At the r²SCAN level, Ni₉TiSi₂ in P4/mmm, no. 123 shows a mean Bader charge (Ti) of 1.45 e, a mean Bader charge (Ni) of -0.26 e and a mean Bader charge (Si) of 0.43 e.